{"formula": "BiIn₂O₈Sb", "sg": "Immm, No. 71", "xc": "MACE-MPA-0 (machine-learned potential)", "shear modulus (Hill average) [GPa]": 63.72, "Young's modulus (Hill average) [GPa]": 166.4, "Poisson's ratio (Hill average)": 0.306, "longitudinal speed of sound in a polycrystal [km/s]": 5.653, "transverse speed of sound in a polycrystal [km/s]": 2.991, "elastic Debye temperature [K]": 419.3}